DFT results

r2SCAN meta-GGA predicts that Cs6Cu3MnTa2Se4S8 (Fddd) has a density ρ of 4.30 g/cm³, a decomposition energy ΔEd (compound minus competing phases) of 17 meV atom⁻¹ and an E_coh per atom of 4.04 eV atom⁻¹.